Computed values

Formula	System	Theory	Remark	Arrhenius E_a of the reaction from the adsorbed state at 400 °C [eV]	log10 of the first-order rate constant for reaction of the adsorbed species, in s⁻¹, at 400 °C	log10 of the back-reaction rate constant in s⁻¹ at 400 °C	Base-10 logarithm of the product desorption rate constant in s⁻¹ at 400 °C	log10 of the reaction probability per impingement at T = 400 °C
methylated amorphous SiO2 as a model for SiOCH, with 2.8 Si–CH3 nm⁻² and 1.4 OH nm⁻²	reaction O-H* + MoO2Cl2 → O-MoO2Cl* + HCl at a full inhibitor layer of trimethoxy(propyl)silane (bound by Si(nPr)(OMe)3 + H* → SiC5H13O2* + CH4O; 0.7 per nm²), 1.45 nm² periodic slab, gas held at 10 Pa	transition-state theory on optB88-vdW//r²SCAN+rVV10	not checked against measurements; one patch of a glass that a learned potential made; the slab may have a lower form; with estimated vibrations	1.03	5.5	7.8	13.1	-8.7